Calculated properties

hydroxylated α-cristobalite SiO2(101) with 4.9 single silanols per nm², reaction O-SiCl3* + NH3 → O-SiCl2(NH2)* + HCl (co-reactant's ligand exchange; following O-H* + SiCl4 → O-SiCl3* + HCl; the grafted Si is bonded to one O of the surface), 1.63 nm² cell
functional: r²SCAN+rVV10
remark: this method missed its lab check on barriers
transition-state energy relative to the adsorbed state: 0.58 eV
transition-state energy relative to the separated reactants: -0.16 eV
reverse barrier (from the adsorbed state): 0.58 eV
ΔE‡_overall, largest rise from any state to a subsequent one, desorption step included: 0.78 eV